- vacant O site with H and F introduced, near the interface of amorphous HfO₂ on amorphous InGaZnO₄, 0.0 Å into the amorphous HfO2 from interface 1: HSE06 (remark: one site in one model) total spin magnetization in charge state 0 0.00 μB
- 4H-silicon carbide, Ruᵢ center, net spin 0 μB at charge 0 and 1 μB at charge -1: DD-r2SCAN + one-dimensional multiphonon theory with HSE06 coupling (remark: one charge is never the lowest (negative U); such values missed their lab check badly, and real capture can be far faster) σ_n(T = 300 K) for direct multiphonon capture of an electron at a defect of charge 0 2e-16 cm²
- ZrO₂ on SiO₂/Si(001), Si atom (bonded to 1 H at 1.58 Å and 3 Si at 2.35 to 2.39 Å; bonded to the added H; 1.9 Å into the Si from the Si/SiO2 interface at the channel's upper face) at interstitial H (charge +1; 0.9 Å into the Si from the Si/SiO2 interface at the channel's upper face) in a stack: HSE06 (remark: one small model of the interface) IAO atomic charge of silicon in the electronic ground state 0.12 e
- parallel-plate capacitor of wurtzite-type Al₀.₆₇Sc₀.₃₃N(0001) with both Pd(001) plates grounded, 8 cation planes thick, ordered alloy with zigzag chains of the rarer cation, fcc Pd strained to fit the film, abrupt single-domain model: r2SCAN+rVV10 (remark: the same calculation in HSE06 missed its lab check; the electrode is strained by up to 6.7%; an electrode reconstructed) electron barrier Φ_e at the interface with negative bound polarization charge 2.01 eV, n-type Schottky barrier with polarisation pointing towards the interface 1.47 eV, hole injection barrier at the electrode from which the polarization points away 1.12 eV, hole SBH at the interface on the head side of the polarization vector 1.67 eV
- Ge vacancy with added H near the interface of pseudomorphic Si0.5Ge0.5 on Si(001), 3.5 Å into the Si0.5Ge0.5 from interface 1: HISS (remark: one site in one model; the same calculation in HSE06 missed its lab check) thermodynamic charge transition level ε(0/-1) referenced to the Si₀.₅Ge₀.₅ valence band maximum 0.64 eV, thermodynamic charge transition level ε(-1/-2) referenced to the Si₀.₅Ge₀.₅ valence band maximum 0.85 eV
- Ru (ruthenium) in No. 194, unsupported 1.17-nm-thick nanosheet with (101̄0) faces, made, 10 atomic layers, both faces Ru-terminated and cut 0.78 Å above the next layer, with 8.7 H atoms/nm² adsorbed in an ordered layer on the top face, 300 K, current along [0001]: PBEsol on rescaled r2SCAN geometries (remark: not checked against measurements; functionals differ widely on its moments) ballistic conductance per unit width 14.5 G₀/nm, Sharvin conductance per unit area 0.963 ×10¹⁵ S/m², area-normalized ballistic conductance relative to bulk 0.569, conductivity relative to bulk at the same constant relaxation time 0.314, relative contribution of the majority spin channel to the total ballistic conductance 52 %, ballistic conductance normalised by that of the bare film for the same transport direction 0.843
- cubic scandium oxide in No. 206, Arᵢ center, in the lowest form on its migration path: r2SCAN (remark: not checked against measurements) P_min (q = 0), lowest principal value of the elastic dipole tensor P_ij (P > 0 for expansion) 10.6 eV, P_2 (q = 0), elastic dipole tensor eigenvalue with P_1 ≤ P_2 ≤ P_3 (positive for expansion) 28.9 eV, largest principal value of the elastic dipole tensor in charge state 0 (positive for lattice expansion) 28.9 eV
- amorphous ternary oxide containing gallium and zinc in a mole ratio of 1 to 1, O atom (neighbours Ga at 1.88 Å (which has 4 O), Ga at 1.91 Å (4 O), Zn at 1.91 Å (3 O); 2.35 Å from the defect) at an O vacancy (charge +2; the missing O was bonded to 1 Ga and 3 Zn; nearest metals Ga at 2.1 Å, Zn at 2.2 Å, Zn at 2.3 Å, Zn at 2.4 Å and Zn at 3.7 Å), 1 eV broadening, energy scale calibrated to ZnO's measured peak: r2SCAN with half a core hole (remark: such values missed their lab check; a learned potential made the glass) O K-edge absorption onset at a cross section of 0.25 Mb 531.97 eV, E_centroid (O K-edge XAS, 528–548 eV) 538.97 eV, position of the 1st of 3 absorption peaks at the O K edge 534.7 eV, absorption peak position E_peak at the O K edge (peak 2 of 3) 538.8 eV, energy position of peak 3 of 3 in the O K-edge absorption spectrum 542.5 eV
- WSe₂ (tungsten diselenide), struck W lattice atom, 2H polytype, bonded to 6 Se, 150-atom cell at 0 K, at r2SCAN+rVV10's lattice, kicked along [1 -0.71 -0.29 -0.73], 24° from pointing at a bonded neighbour, on a line that passes 1.0 Å from the Se atom 2.3 Å ahead, one trajectory after a recoil of 27.1 eV: r2SCAN (remark: not checked against measurements) highest potential energy of any trajectory frame, referenced to the ideal crystal 20.95 eV
- WSi₂ (tungsten disilicide) in No. 139, Cᵢ center, most stable site, C next to 3 Si and 2 W: r2SCAN d_min(C-Si) 1.83 Å, d_min(C-W) 2.01 Å, C offset from the nearest ideal Si position 1.63 Å
- bilayer of WSSe (S-W-Se from the bottom) on WSSe (Se-W-S from the bottom) in AbA AbA stacking, under a vertical pressure of 2 GPa, sites lettered from the bottom, anions in capitals: rev-vdW-DF2 (remark: not checked against measurements; sensitive to the choice of valence shells) H − H(AbA BcB) 142.94 meV per unit cell, distance from the top atomic plane of the lower layer to the bottom atomic plane of the upper layer 3.402 Å
- wurtzite zinc oxide in No. 186, nearest-neighbor Liᵢ–Mg_Zn pair, charge +1, Cs symmetry, local vibrational mode: the 2nd highest of 5: r2SCAN (remark: its lab check passed, but had no case like this; may lie within the host's longitudinal optical band) harmonic vibrational frequency 592 cm^-1, harmonic mode frequency ω (defect Li as ⁶Li instead of ⁷Li) 610 cm^-1
- InAlP₂ (space group P-4m2) with 12.5% of the Al atoms replaced by Be (1.4×10²¹ cm⁻³), ordered alloy, periodic array of neutral dopants, at the undoped r2SCAN lattice, no spin-orbit coupling: TASK on r2SCAN geometries (remark: the same calculation in HSE06 missed its lab check; the band edge that is followed isn't the host's outermost in this method) calculated ΔE_g (undoped host, same hole density, jellium background) 0.064 eV
- amorphous In-Zn oxide (In:Zn = 1:2), O atom (bonded to 3 In and 1 Zn; to 4 In without the defect; 3.26 Å from the defect) at interstitial H (charge -1; as H on metal; nearest metals Zn at 1.6 Å, Zn at 1.9 Å, In at 2.2 Å, Zn at 3.0 Å and In at 3.4 Å): r2SCAN (remark: not checked against measurements; a learned potential made the glass; usually not the lowest form at this charge; without the cell's charged background, about 0.2 eV higher per unit of positive charge; with the core hole its sign may differ) initial-state O 1s core-level binding energy shift relative to the O average in the defect-free film 0.12 eV, initial-state O 1s core-level shift (CLS) from the same atom's binding energy in the pristine structure 0.08 eV
- trimethylsilylated α-cristobalite SiO₂(101) (2.4 OSiMe3/nm², 2.4 OH/nm²), band of the Si-O stretch of OH bonded to Si (mixed with the motion of the slab's own bonds; one mode per cell) at the reacting site before the step O-H* + SiMe3(NMe2) → O-SiMe3* + HNMe2, 1.6 nm² cell: r2SCAN+rVV10 (remark: not checked against measurements; one of several forms of this termination) absolute IR intensity A per cell (E-field perpendicular to the surface) 17 km/mol
- entrance-channel complex of the gas-phase NbBr₅ + H₂O₂ → Nb(OOH)Br₄ + HBr protolysis, singlet: r2SCAN-D4//ωB97X-D3(BJ) (remark: not checked against measurements) enthalpy at 298 K with respect to the infinitely separated reactants -60.5 kJ mol⁻¹
- β-Ga2O3 (C2/m) with I on 5.56% of the O sites (3.2×10²¹ cm⁻³), periodic array of neutral dopants, site beside 3 Ga (1 of them tetrahedral), at the undoped r2SCAN lattice, no spin-orbit coupling: r2SCAN (remark: not checked against measurements) E_C(doped) − E_C(undoped) with the host cores aligned 0.026 eV, unfolded weight at the conduction band edge E_c 84 %, iodine character of the conduction band edge 2.5 %
- silicon (100) surface (2×1) whose dimers each carry one hydrogen atom and one OH group, with all the groups on the same side of the row, I atom (bonded to Ti; one of 4 alike) of intact adsorbed TiI4, coverage 0.85 per nm²: r2SCAN on r2SCAN+rVV10 geometries (remark: the surface is metastable, as it has a lower form) Q_Bader of I (ground state) -0.45 e, initial-state I 3d5/2 CLS range over like atoms (max − min) 0.35 eV
- adsorbate-free InAs(110), reaction CBr4(g) → CBr3* + Br* (dissociative adsorption; CBr3 goes to the In atom and Br to the As atom) at two bonded surface atoms (bare In and bare As), 1.57 nm² cell: RPBE//r2SCAN+rVV10 (remark: r2SCAN+rVV10 missed its lab check on barriers; other bonds change too; the saddle may be that of another motion) barrier height with respect to an intermediate 0.79 eV, relative energy of the transition state (zero = separated reactants) 0.71 eV, backward barrier from an intermediate 0.77 eV
- BaTiO₃-based perovskite alloy with 2 La on the Ba sublattice and 2 Ga on the Ti sublattice per 8 formula units, one quasi-random cell, stress-free, space group Cm, pseudocubic axes a ≤ b ≤ c: PBEsol on r2SCAN+rVV10 geometries (remark: not checked against measurements) average Born effective charge of Ti along the a axis 6.75 e, site-averaged b-axis Born effective charge of titanium 6.27 e, mean Born effective charge Z*_cc of Ti 6.27 e, average Born effective charge of Ga along the a axis 3.49 e, site-averaged b-axis Born effective charge of gallium 4.18 e, mean Born effective charge Z*_cc of Ga 4.18 e
- amorphous ternary oxide containing indium and zinc in a mole ratio of 1 to 1, In atom (bonded to 5 O; 3.39 Å from the defect) at interstitial H (charge -1; as H on metal; nearest metals In at 1.9 Å, Zn at 2.0 Å, In at 2.2 Å, In at 3.0 Å and In at 3.4 Å): r2SCAN (remark: such values missed their lab check, which had only other elements; a learned potential made the glass; usually not the lowest form at this charge; includes a lasting rearrangement of the glass) ¹¹⁵In nuclear quadrupole coupling constant (C_Q) -158 MHz, EFG tensor asymmetry 0.56
- reaction NH* → H* + N* on Al/Cu-terminated η2-CuAl(001) (axes b < c < a): harmonic transition-state theory on rev-vdW-DF2 (remark: this method missed its lab check on barriers) log10 of the forward rate coefficient in s⁻¹ at 200 °C -3.8, log10 of the forward rate coefficient in s⁻¹ at 300 °C -0.9, log10 of the forward rate coefficient in s⁻¹ at 400 °C 1.2, base-10 logarithm of the per-site reverse rate constant in s⁻¹ at 300 °C and unit coverages 3.0
- Al(CH₃)₂ adsorbed on the CH₃CH(CH₃)O-precovered Al-terminated Al₃Ti(110) surface (3.6 CH₃CH(CH₃)O/nm²), 1.4 nm² cell: rev-vdW-DF2 (remark: the layer rearranges into a higher form than its reference, and a lower one may exist; an adsorbed state may be short-lived) shortest adsorbate-surface Al-Al bond length 2.87 Å, minimum adsorbate–surface Al–Ti distance 3.12 Å, length of the Al–C bond in the adsorbed state 2.00 Å, largest C-H bond length inside the adsorbate 1.11 Å
- Ni(CH2CHCH2)Cp adsorbed on Ni/Si-terminated NiSi(111) precovered with 1.7 CH2CHCH2 per nm², 1.16 nm² cell: RPBE//rev-vdW-DF2 (remark: the same calculation in rev-vdW-DF2 missed its lab check on clean surfaces; it binds differently on the clean surface) shift in adsorption energy vs. the clean surface (positive if weaker) 0.30 eV
- atomic H adsorbed on Si-terminated NiSi2(111) precovered with 10.4 Si per nm², 1.15 nm² cell: rev-vdW-DF2 minimum adsorbate–surface H–Si distance 1.50 Å
- zincblende gallium arsenide in No. 216, nearest-neighbor Sn_Ga–C_As pair, in its lowest form at each charge: HSE06 formation energy relative to the unstrained crystal at -1.5% hydrostatic volume strain, defect charge 0 -121 meV, formation energy relative to the unstrained crystal at +1.5% hydrostatic volume strain, defect charge 0 116 meV, ΔE_f at -2% biaxial strain in the (001) plane, lowest-energy defect orientation, q = 0 -188 meV, ΔE_f at +2% biaxial strain in the (001) plane, lowest-energy defect orientation, q = 0 176 meV, strain-induced shift in formation energy for the lowest-energy defect orientation, uniaxial stress along [110], -1% strain, q = 0 -48 meV, strain-induced shift in formation energy for the lowest-energy defect orientation, uniaxial stress along [110], +1% strain, q = 0 41 meV
- Sb_2/TiC(100) (clean surface), lowest flat-lying form: r2SCAN+rVV10 minimum intra-cluster Sb-Sb bond length 2.87 Å, distance to the nearest surface C atom 2.14 Å, Q_Bader of the cluster 0.30 e, net Hirshfeld spin moment of the cluster 0.0 μB, E_adh, frozen free-cluster reference (positive = bound) 4.32 eV
- Si(110)–SiO₂ interface, Si atom (bonded to 1 F at 1.59 Å, 2 O at 1.60 to 1.61 Å and 1 Si at 2.32 Å; bonded to the added F; 1.3 Å into the amorphous SiO2 from the interface) at a Si dangling bond (backed by two O and one Si) with added F (charge 0; 1.7 Å into the amorphous SiO2 from the interface) in a stack: PBEsol ΔSCF on HSE06 geometries (remark: atoms' shifts narrowly missed their lab check; one small model of the interface; the frozen core made Si's shifts 12% too large in test molecules) XPS binding-energy shift of Si 2p from the same atom's defect-free value 0.77 eV, Si 2p initial-state shift referenced to the same atom without the defect 0.58 eV, ΔE_B^final(Si 2p), screening term only, vs. the same atom without the defect 0.19 eV
- the gas-phase oxidative addition Ir(hfac)(CO)2 + HCl → IrH(hfac)Cl(CO)2, hfac: hexafluoroacetylacetonate: ωB97X-D3(BJ) Cl–H distance in the product (broken bond) 2.78 Å, residual Cl···H Mayer bond order in the product after cleavage of that bond 0.02, Ir-Cl distance in the product (new bond) 2.32 Å, Mayer's bond order for the new iridium-chlorine bond in the reaction product 0.78, Ir-H distance in the product (new bond) 1.56 Å, Mayer's bond order for the new iridium-hydrogen bond in the reaction product 0.87
- oxygen vacancy with incorporated sulfur near the interface between amorphous HfO₂ and the amorphous SiO₂ beneath it, 1.2 Å into the amorphous HfO2 from interface 1: HSE06 (remark: one site in one model; a metastable level; the defect moves or rebonds away from this site; includes a wider rearrangement of the stack; this method missed its lab check) thermodynamic charge-state transition energy (+4/+3) measured from the valence band top of amorphous HfO₂ 3.16 eV
- polar orthorhombic (Pca21) ZrO2 with Y on 6.25% of the cation sites and Nb on 6.25% of the cation sites, (001) film at +2% biaxial strain, one quasi-random Zr28Y2Nb2O64 cell, uniform polarization reversal with the polar and spacer layers swapping roles: r2SCAN (remark: the same calculation in r2SCAN+rVV10 missed its lab check; real films switch at far lower fields) intrinsic coercive field for forward switching, from the steepest slope of the energy path 20.7 MV/cm, homogeneous-switching coercive field from the path's steepest slope, backward 23.8 MV/cm
- bare Ni(111), ordered monolayer of the carboxylic acid C13H10O2 (R-COOH → RCOO* + ½ H2, R = biphenyl-4-yl), 3.85 molecules per nm², 2 per cell: r2SCAN+rVV10 on rev-vdW-DF2 geometries (remark: this kind of calculation missed its lab check; such changes were mostly too negative) coating-induced work function change -1.47 eV